| crystal | symmetry | system | theory | result |
|---|---|---|---|---|
| Bi3 La1 Mg3 | R-3 | - | r²SCAN and r²SCAN+rVV10 | electronic permittivity 12.7; ionic permittivity 7.43; refractive index 3.56; birefringence 0.216; reflectance below the gap 0.316; electronic polarisability 42.8 Å³ per formula unit |
| erniggliite (Tl₂SnAs₂S₆) | - | calculated at 300 K | r²SCAN+rVV10 | lattice thermal conductivity 0.68 W/(m K); isotopically pure lattice thermal conductivity 0.68 W/(m K); lattice thermal conductivity in 100 nm grains 0.62 W/(m K); lattice thermal diffusivity 0.44 mm²/s; isochoric heat capacity 1.52 MJ/(m³ K); heat capacity weighted anharmonic linewidth percent of frequency 6.0 |